Computed values

At the r²SCAN+rVV10 level, a t-HfO₂ (001) slab in vacuum (P42/nmc, 5 cation layers) (indices defined for lattice constants 3.6, 3.6, 5.2 Å, nothing adsorbed) (remark: not checked against measurements; it may have no barrier to the lower form; only metastable) shows an in-plane surface stress τ in the direction of the 5.04 Å cell vector (positive in tension) of 2.26 N/m, a surface stress in the in-plane direction orthogonal to the 5.04 Å edge of the surface cell (positive values tensile) of 2.26 N/m and an unsigned shear surface stress along the cell's 5.04 Å side of 0.03 N/m.

According to r²SCAN+rVV10, a slab model of the orthorhombic Pca21 Hf₀.₅Zr₀.₅O₂ (101) surface (free-standing, 6 cation layers) (c as the polar axis, Hf and Zr alternating plane by plane, 37 Å² slab cell with 1 × (F replacing O on its negative face plus F⁻ added on its positive face)) (remark: not checked against measurements) has an in-plane surface stress τ in the direction of the 5.04 Å cell vector (positive in tension) of -0.24 N/m, a surface stress in the in-plane direction orthogonal to the 5.04 Å edge of the surface cell (positive values tensile) of 2.84 N/m and an unsigned shear surface stress along the cell's 5.04 Å side of 0.08 N/m.